First-principles data

With optPBE-vdW, we obtain for ZrSn2S4Se2 (P3m1, trigonal) a mh* (harmonic average over directions) of 0.336 m_0.
Calculations on VAg3S2Se2 (Cmm2, orthorhombic) (in the Na3VS2Se2 lattice) with GGA-PBEsol (remark: doubtful) yield a mean clamped-ion dielectric constant of 4.232 and a long-wavelength index of refraction (isotropic average) of 2.057.
With HSE12s, we obtain for InV3 (Pm-3n, cubic) a mean density of states in a window of roughly ±0.2 eV centred on EF of 0.332 states/eV per atom, a spin polarisation in the vicinity of the Fermi level of 16.18 % and a highest spin magnetic moment among all atomic sites of 1.869 μ_B.
Calculations on AlCu2Ru (Pmmm, orthorhombic) with HSE (remark: doubtful: it includes the strain energy of another functional's geometry) yield an E_f of -0.28 eV per atom.
Calculations on InZnPtMg (F-43m, cubic) with r²SCAN yield a volume of 17.1 Å³/atom.
Calculations on Ga4Al (C2/m) with PET-MAD-S 1.6 (machine-learned potential) yield an E_f of 0.12 eV per atom.
With r²SCAN, we obtain for ordered Ge0.5Si0.5O2 (C2221, orthorhombic) a lowest zone-center optical phonon frequency (negative if imaginary) of 64.66 cm-1.
Experiment gives CdS (F-43m) a band gap of 2.42 eV (sphalerite, 298 K). Calculations on zinc-blende CdS (F-43m, cubic) with HSE yield a calculated smallest direct gap of 1.898 eV.
With r2SCAN0+SOC, we obtain for Na2SeO4 (I-42m, tetragonal) (in the Na2TeO4 lattice) a calculated VBM–CBM gap of 6.78 eV.
Calculations on AlInO3 (Cmc21, orthorhombic) with HSE06+D3(BJ) yield a volume of 11.9 Å³/atom.
Calculations on PbHfSr4O8 (P2/m, monoclinic) with HISS+SOC yield a volume of 15.0 Å³/atom.
Calculations on InCu2 (Fd-3m, cubic) with r2SCAN+rVV10 yield a mean density of states in a window of roughly ±0.2 eV centred on EF of 0.219 states/eV per atom.
With LDA, we obtain for SnV (R-3m, rhombohedral) an E_f of 0.28 eV per atom.
Calculations on Sn2Pt3Ti3Si (P3m1, trigonal) with r²SCAN (remark: without LO-TO splitting) yield a highest optical phonon frequency at Γ of 321 cm-1.
With SOGGA, we obtain for In4AlPSb4 (R3m) a calculated VBM–CBM gap of 0.00 eV.
With LDA, we obtain for AsTe2 (C2/m) a mean density of states in a window of roughly ±0.2 eV centred on EF of 0.424 states/eV per atom.